Calculated properties

Formula; Symmetry; Case; Method; Remark; Result
zinc telluride; F-43m, #216; N-vacancy pair (NTe–VTe), charge +1, Cs symmetry, local vibrational mode: the highest of 6 found about its light atoms, mainly a stretch of Zn-N; DFT-r2SCAN; "the structure may be metastable in r2SCAN; further local modes may be missing"; "harmonic vibrational wavenumber 573 cm-1; ω_harm (64-site cell, 1 k-point) 574 cm-1; harmonic vibrational frequency with the defect's ¹⁴N replaced by ¹⁵N 555 cm-1"
α-cristobalite SiO2(101) slab bearing 4.9 single silanols (≡Si-OH) per square nanometer of surface; -; band of the bend of OH bonded to Ga and Si (one mode per cell) at the reacting site before the step Ga-O-H* + HfCl4 → Ga-O-HfCl3* + HCl (earlier: GaMe3 binds at O-H and loses Me as CH4, then H2O replaces the grafted group's Me with OH, releasing CH4 (twice)), cell area 1.6 nm²; DFT-PBEsol; "such values missed their lab check in r2SCAN+rVV10; another conformer than in r2SCAN+rVV10"; ω_harm 1216 cm-1
zinc-blende SiGe; F-43m, #216; Sb-F pair (Sb_{Si}–F_{i}), an ordered alloy, charge 0, Cs symmetry, further mode above the host's phonon bands: the only one calculated, largest on a Si with 4 Ge as neighbours; DFT-r2SCAN; the defect has a further local mode, which wasn't calculated; harmonic vibrational wavenumber 684 cm-1
hydroxylated m-HfO2(-111) (2.3 terminal OH and 2.3 μ-OH per nm²); -; "band of the O-H stretch of hydrogen-bonded OH bonded to two Hf (the lower in wavenumber of 2 such; one mode per cell) at the reacting site after the step O-H* + MoF6 → O-MoF5* + HF, cell area 1.3 nm²"; r²SCAN+rVV10; "such values missed their lab check in r2SCAN+rVV10; other bonds also changed, which the equation doesn't show; the product may have lower forms"; "ω_harm 3191 cm-1; harmonic freq. (deuterated, H → D) 2326 cm-1"